Calculated properties

gas-phase dissociation TiMeF3⁻ → TiF3 + CH3⁻ by ωB97M-V//ωB97X-D3(BJ) (remark: not checked against measurements) → energy of dissociation at 0 K 3.71 eV
gas-phase dissociation CFCl3⁺ (in loosely held pieces) → CFCl2 + Cl⁺ by ωB97M-V//ωB97X-D3(BJ) (remark: not checked against measurements) → energy of dissociation at 0 K 5.08 eV
cleavage of free CH2FCH2F⁺ into CH2FCH2 and F with the charge retained on the F fragment, parent molecule: 1,2-difluoroethane by ωB97M-V//ωB97X-D3(BJ) (remark: not checked against measurements) → energy of dissociation at 0 K 10.97 eV
the gas-phase dissociation GaH3(NCMe)⁺ → GaH2(NCMe) + H⁺, NCMe: acetonitrile by ωB97M-V//ωB97X-D3(BJ) (remark: not checked against measurements) → energy of dissociation at 0 K 8.28 eV
gas-phase dissociation ZrCpCl⁻ → ZrCl + Cp⁻ by ωB97M-V//ωB97X-D3(BJ) (remark: not checked against measurements; a ground state's spin is unsure) → energy of dissociation at 0 K 3.88 eV
gas-phase dissociation Bi(OMe)⁻ → Bi + OCH3⁻ by ωB97M-V//ωB97X-D3(BJ) (remark: not checked against measurements) → energy of dissociation at 0 K 2.04 eV
dissociation of gaseous FeCl(CO)4⁻ into FeCl(CO)3⁻ and CO by ωB97M-V//ωB97X-D3(BJ) (remark: not checked against measurements; the double hybrid and the other functionals disagree) → energy of dissociation at 0 K 0.63 eV
gas-phase dissociation Hf(OEt)4⁺ → Hf(OEt)3 + OEt⁺ (rearranged) by ωB97M-V//ωB97X-D3(BJ) (remark: not checked against measurements) → energy of dissociation at 0 K 2.53 eV
the gas-phase dissociation TaFCl4⁺ → TaCl4⁺ + F by ωB97M-V//ωB97X-D3(BJ) (remark: not checked against measurements) → energy of dissociation at 0 K 2.04 eV
gas-phase dissociation Ni(CO)3(CNMe)⁻ → Ni(CO)3⁻ + CNMe, CNMe: methyl isocyanide by ωB97M-V//ωB97X-D3(BJ) (remark: not checked against measurements; the double hybrid and the other functionals disagree; the ion is at best metastable; a dipole-bound anion wouldn't show in this basis) → energy of dissociation at 0 K 0.01 eV
cleavage of free SnFBr3⁺ into SnFBr2 and Br with the charge retained on the Br fragment by ωB97M-V//ωB97X-D3(BJ) (remark: not checked against measurements) → energy of dissociation at 0 K 3.99 eV
gas-phase dissociation InMe2(NHMe)⁺ → InMe(NHMe)⁺ + CH3 by ωB97M-V//ωB97X-D3(BJ) (remark: not checked against measurements) → energy of dissociation at 0 K 1.52 eV
gas-phase dissociation Nb(NtBu)H⁻ → Nb(NtBu) + H⁻ by ωB97M-V//ωB97X-D3(BJ) (remark: not checked against measurements; a ground state's spin is unsure) → energy of dissociation at 0 K 2.94 eV
unimolecular decomposition of the free COCl2 cation to Cl + ClCO⁺ by ωB97M-V//ωB97X-D3(BJ) (remark: not checked against measurements) → energy of dissociation at 0 K 0.20 eV
gas-phase dissociation SiMe2(NCO)⁻ → SiMe(NCO)⁻ + CH3 by ωB97M-V//ωB97X-D3(BJ) (remark: not checked against measurements) → energy of dissociation at 0 K 3.14 eV
gas-phase dissociation TaCl2(OEt)⁺ → TaCl(OEt) + Cl⁺ by ωB97M-V//ωB97X-D3(BJ) (remark: not checked against measurements; a ground state's spin is unsure; spin-contaminated) → energy of dissociation at 0 K 10.81 eV
the gas-phase dissociation LuOCl⁻ → LuO⁻ + Cl by ωB97M-V//ωB97X-D3(BJ) (remark: not checked against measurements) → energy of dissociation at 0 K 4.50 eV
formation of CrCl4⁺ by gas-phase elimination of atomic O from the rearranged molecular ion CrOCl4⁺ by ωB97M-V//ωB97X-D3(BJ) (remark: not checked against measurements; the double hybrid and the other functionals disagree) → energy of dissociation at 0 K 3.02 eV
unimolecular decomposition of the free AlH2Br cation to Br + AlH2⁺ by ωB97M-V//ωB97X-D3(BJ) (remark: not checked against measurements) → energy of dissociation at 0 K 1.02 eV
gas-phase dissociation GeHMe2Cl⁺ → GeHMeCl + CH3⁺ by ωB97M-V//ωB97X-D3(BJ) (remark: not checked against measurements) → energy of dissociation at 0 K 3.30 eV
gas-phase dissociation Pd(allyl)(OH)⁺ → Pd(OH) + allyl⁺ by ωB97M-V//ωB97X-D3(BJ) (remark: not checked against measurements; unsure, as CCSD(T) disagrees) → energy of dissociation at 0 K 2.29 eV
gas-phase dissociation InCl2(StBu)⁺ → InCl2⁺ + StBu by ωB97M-V//ωB97X-D3(BJ) (remark: not checked against measurements) → energy of dissociation at 0 K 2.10 eV
gas-phase dissociation SiMeI⁻ → SiI + CH3⁻ by ωB97M-V//ωB97X-D3(BJ) (remark: not checked against measurements) → energy of dissociation at 0 K 4.15 eV
NH2⁺ formation by elimination of neutral TeBr from gas-phase TeBr(NH2)⁺ by ωB97M-V//ωB97X-D3(BJ) (remark: not checked against measurements) → energy of dissociation at 0 K 5.12 eV
gas-phase dissociation ZrCp(NMe2)⁻ → ZrCp⁻ + NMe2 by ωB97M-V//ωB97X-D3(BJ) (remark: not checked against measurements; a ground state's spin is unsure; spin-contaminated) → energy of dissociation at 0 K 3.39 eV
anion dissociation (InFBr2⁻ → InFBr + Br⁻, gas phase) by ωB97M-V//ωB97X-D3(BJ) (remark: not checked against measurements) → energy of dissociation at 0 K 2.28 eV
gas-phase dissociation Te(SMe)2⁺ → Te(SMe) + SMe⁺ by ωB97M-V//ωB97X-D3(BJ) (remark: not checked against measurements) → energy of dissociation at 0 K 3.38 eV
gas-phase dissociation AlH3(py)⁺ → AlH3⁺ + pyridine, py: pyridine by ωB97M-V//ωB97X-D3(BJ) (remark: not checked against measurements) → energy of dissociation at 0 K 3.28 eV
NH2⁺ formation by elimination of neutral GeF(NH2)2 from gas-phase GeF(NH2)3⁺ by ωB97M-V//ωB97X-D3(BJ) (remark: not checked against measurements) → energy of dissociation at 0 K 5.71 eV
gas-phase dissociation AlHPh⁺ → AlH⁺ + Ph by ωB97M-V//ωB97X-D3(BJ) (remark: not checked against measurements) → energy of dissociation at 0 K 4.15 eV
loss of neutral Ni from gas-phase Ni(PF3)⁺ to give PF3⁺ by ωB97M-V//ωB97X-D3(BJ) (remark: not checked against measurements; unsure, as CCSD(T) disagrees; the double hybrid and the other functionals disagree) → energy of dissociation at 0 K 5.52 eV
gas-phase dissociation Ir(thd)⁻ → Ir⁻ + thd, thd: 2,2,6,6-tetramethyl-3,5-heptanedionato by ωB97M-V//ωB97X-D3(BJ) (remark: not checked against measurements; a ground state's spin is unsure) → energy of dissociation at 0 K 2.43 eV